Simulation summary

ordered Zr0.5Ti0.5N(110) slab (space group P4/mmm, No. 123), d_slab = 8.9 Å by PBEsol -> calculated band gap E_g 0.0 eV
Al2Ni3Be(010) slab (space group Cmmm, No. 65), d_slab = 18.0 Å by MACE-MPA-0 (machine-learned potential) -> surface energy 1.5 J/m^2